Crystal, Symmetry, Method, Remark, Result
triclinic Li4TeS3, "P1, #1", r2SCAN, -, hole effective mass (harmonic mean over directions) 0.867 m_0; largest normal-mode wavenumber at the simulation cell's Brillouin-zone center 459.1 cm⁻¹; mixing energy relative to LiS and LiTe in the P-1 structure 29.61 meV/atom
tetragonal Rb4TeSe, "P4/mmm, #123", LDA, doubtful, hole effective mass (harmonic mean over directions) 1.907 m_0
monoclinic AuAgSr2O4, "C2/m, #12", PBEsol, doubtful, hole effective mass (harmonic mean over directions) 1.303 m_0
hexagonal SrLiAs, "P6_3/mmc, #194", r2SCAN, -, hole effective mass (harmonic mean over directions) 0.285 m_0
cubic LiRbSO4, "F-43m, #216", r2SCAN, doubtful, hole effective mass (harmonic mean over directions) 2.640 m_0
CaLaAsTe, R3m, r²SCAN+D3(BJ), -, hole effective mass (harmonic mean over directions) 0.592 m_0
tetragonal ZrHfN2O, "I4mm, #107", PBEsol, doubtful, hole effective mass (harmonic mean over directions) 0.582 m_0
Au2AsPSe8, C2, PBEsol, -, hole effective mass (harmonic mean over directions) 0.525 m_0
trigonal Sn2ZrSSe5, "P3m1, #156", MS-PBEl, -, hole effective mass (harmonic mean over directions) 0.572 m_0
K2CaSnO4, P2/m, r2SCAN, doubtful, hole effective mass (harmonic mean over directions) 1.377 m_0
monoclinic InAuSTe, "Cc, #9", r2SCAN, -, hole effective mass (harmonic mean over directions) 0.946 m_0
Mo3S5Se, P3m1, r²SCAN+D3(BJ)-ATM, -, hole effective mass (harmonic mean over directions) 0.910 m_0